DFT results

[vdW-DF] Mg3Cd2HgS6 (P3m1, #156): mh* (harmonic average over directions) = 0.486 mₑ
[r2SCAN+D3(BJ)] YGaSe3 (R3m, #160): mh* (harmonic average over directions) = 0.527 mₑ
[WC] CsTlPb2Cl6 (R3, #146): mh* (harmonic average over directions) = 0.373 mₑ
[GGA-PBEsol] GaSbSSe3 (P1, #1): mh* (harmonic average over directions) = 0.332 mₑ, isotropic shear modulus μ (Hill approximation) = 6.98 GPa, Hill Young's modulus EH = 17.87 GPa, isotropic Poisson ratio (VRH) = 0.281, aggregate compressional wave velocity VP = 2.205 km s⁻¹